Computed values

We ran PET-OMat-S (machine-learned potential) on orthorhombic Au3InSb2 [Cmcm, no. 63] and found that its bulk modulus B is 76 GPa.

When La2IrAg [R-3m] is calculated with SevenNet-0 (machine-learned potential), the bulk modulus B is 58 GPa.

When Cs4PbGe3Sb4 [Cm] is calculated with PET-MAD-S 1.6+D3(BJ) (machine-learned potential), the bulk modulus B is 23 GPa.

When orthorhombic RbTlAu2I4 [I222, no. 23] is calculated with PBEsol, the bulk modulus B is 11 GPa.